Computed values

Q: What does transition-state theory on rev-vdW-DF2//r2SCAN+rVV10 give for HfCl4 adsorbed on a full inhibitor layer of aniline (bound by aniline + NH2* → C6H6N* + NH3; 3.8 per nm²), less one molecule per cell, on aminated monoclinic HfO2(001), with 3.8 bridging NH2 and 3.8 bridging OH per nm² (1.06 nm² cell, gas at 10 Pa) (remark: not checked against measurements; the slab has a lower form; with estimated vibrations)?
A: The log10 of the equilibrium fractional coverage by the intact molecule at 250 °C, ignoring reactions is -0.2.

Q: What does transition-state theory on optB88-vdW//r2SCAN+rVV10 give for H2 adsorbed on TiN(111), with a full layer of O in the places of the next N, and H on one O in three, carrying the product of O-H* + Ru(EtCp)2 → O-Ru(EtCp)* + EtCpH (0.93 nm² surface unit cell) (remark: not checked against measurements; the precursor's own reaction is doubtful; the reference surface relaxed to a lower form)?
A: The Arrhenius activation energy Ea,des for desorption of the intact molecule, T = 250 °C is 0.05 eV, the log10[k_des,mol (s⁻¹)] at 150 °C is 12.0, the log10[k_des,mol (s⁻¹)] at 250 °C is 12.2, the log10[k_des,mol (s⁻¹)] at 350 °C is 12.2 and the log10[k_des,mol (s⁻¹)] at 450 °C is 12.2.